Computed values

Formula  Functional  Remark  Activation energy difference relative to bulk diffusion, along the easiest direction [eV]  Activation energy in the easiest direction minus the bulk value, plus the segregation energy [eV]
Co diffusion along the Σ17 (410)[001] symmetric tilt grain boundary in fcc Cu  GGA-PBEsol  the same calculation in r2SCAN missed its lab check; may depend on the cell's width  -1.79  -1.80